Simulation summary

r2SCAN run on Pb4GaVO8 in Cmmm, at 2 GPa finished: volume = 13.5 Å³/atom